According to PET-OMAD-S (machine-learned potential), monoclinic Rb<sub>2</sub>AuAgTe<sub>2</sub> (No. 12) has an atomic volume of 39.8 A^3/atom.

According to HSE06, orthorhombic Gd<sub>4</sub>P<sub>3</sub>Sb (No. 65) has an atomic volume of 25.3 A^3/atom.

At the HSE06 level, monoclinic In<sub>2</sub>AlP<sub>2</sub>As (No. 8) shows a theoretical min. direct gap of 1.701 eV and a m<sub>h</sub>* (harmonic average over directions) of 0.229 m0.

According to r2SCAN, ZrNbN2 (Pmmn) has an atomic volume of 11.4 A^3/atom.

According to LDA, tetragonal LiBaTlSb<sub>2</sub> (No. 119) has a N(E) within ~0.2 eV of E<sub>F</sub> of 0.212 states/eV per atom.

At the r2SCAN level, tetragonal MgAu<sub>2</sub>GeS<sub>4</sub> (No. 82) shows a m<sub>h</sub>* (harmonic average over directions) of 0.474 m0 and a maximum zone-centre vibrational frequency of the computational cell of 367.7 cm-1.

According to PBEsol, tetragonal Ta<sub>4</sub>WV (No. 123) has a softest optical mode frequency at q = 0 (negative if unstable) of 50.45 cm-1, a phonon-limited basal-plane resistivity at room temperature of 14.69 μΩ-cm, a phonon-limited resistivity along the c axis at room temperature of 26.16 μΩ-cm, an electron-phonon mass enhancement parameter λ of 0.758 and a conduction-electron mean free path at room temperature of 3.899 nm.

According to SevenNet-l3i5+D3(BJ) (machine-learned potential), CsRbP2F8 (C2) has a modulus of rigidity (Hill average) of 3.53 GPa, a Young's modulus E in the Hill approximation of 9.86 GPa, a VRH Poisson's ratio of 0.397, a polycrystalline longitudinal sound velocity of 2.609 km s⁻¹, a polycrystalline shear wave velocity of 1.078 km s⁻¹ and a Debye characteristic temperature from elastic data of 134.5 K.